First-principles data

Task: estimate the r2SCAN+rVV10 result for the etch step (*Ge)SiCl3 + H2O(g) → *GeH + SiCl3(OH)(g) (H2O breaking the last Si-Ge back bond) on Ge(111) with a single hydrogen atom chemisorbed on each first-layer germanium atom (1.25 nm² slab model).
Answer: length of the new Ge-H bond in the product 1.54 Å